Simulation summary

r2SCAN meta-GGA run on GeSiCSn [Pm, No. 6], neutral Ge vacancy (next to 1 Si and 3 Sn), supercell of 32 atoms finished: mean outward NN displacement Δr around the defect = -0.150 angstrom, maximum atomic displacement in the host lattice = 0.382 angstrom
DFT (PBEsol) run on SrMnBi2 [C2], neutral Bi vacancy (8-fold site), 32-atom cell finished: calculated occupied-unoccupied gap = 0.000 eV
LAK run on hafnium molybdate [P3̄m1, No. 164] finished: m_h* (harmonic average over directions) = 2.561 m_e
r2SCAN meta-GGA run on In5AlP2As4 [P3m1], Ti substituting for In (site 2 of 5), 20% Ti finished: unit-cell parameter a = 4.171 angstrom, cell parameter along the c axis = 20.71 angstrom, avg. dopant–NN distance (4 neighbors) = 2.529 angstrom, lattice volume change on a per-atom basis = -2.240 %
HSE06 hybrid DFT run on Au₂GaSb [I4̄2d, No. 122], (110) surface plane, 9.6 Å slab (remark: doubtful: it includes the strain energy of another functional's geometry) finished: surface energy γ = 0.42 J/m2
r2SCAN meta-GGA run on sodium azide [R3̄m, No. 166], (101̄0) surface plane, 7.4 Å slab finished: ionization potential = 3.98 eV
r2SCAN meta-GGA run on Hf₃Zr₂N₅ [I4/mmm, No. 139], N-site C (next to 1 Hf and 5 Zr), substituted fraction x = 1/25 finished: unit-cell parameter a = 3.219 angstrom, cell parameter along the c axis = 22.81 angstrom, avg. dopant–NN distance (6 neighbors) = 2.258 angstrom, lattice volume change on a per-atom basis = 0.347 %
DFT-LDA run on Y₂AuZn [Fm3̄m, No. 225], (110) surface plane, 10.0 Å slab finished: average DOS within approximately ±0.2 eV of the Fermi level = 0.780 states/eV per atom
HSE06 hybrid DFT run on Cs₂Li₂HfSe₄ [C222, No. 21], neutral interstitial O, supercell of 36 atoms finished: maximum atomic displacement in the host lattice = 1.127 angstrom
DFT (PBEsol) run on ReTe2 [Pa-3], (001) surface, 6.5 Å film finished: average DOS within approximately ±0.2 eV of the Fermi level = 0.535 states/eV per atom
r2SCAN meta-GGA run on Cu₆BiAsTe₈ [Amm2, No. 38] finished: crystallographic density D_x = 6.343 g/cm^3, average nearest-neighbour interatomic distance = 2.581 angstrom, unit-cell parameter a = 8.541 angstrom, lattice parameter b = 8.568 angstrom, cell parameter along the c axis = 12.06 angstrom, mean As–neighbor distance (4 nearest neighbors) = 2.733 angstrom
r²SCAN+rVV10 run on TaW₃Se₅Te₃ [Pm, No. 6], neutral antisite Ta on the W sublattice (next to 3 Se and 3 Te), supercell of 24 atoms finished: mean outward NN displacement Δr around the defect = 0.038 angstrom, maximum atomic displacement in the host lattice = 0.100 angstrom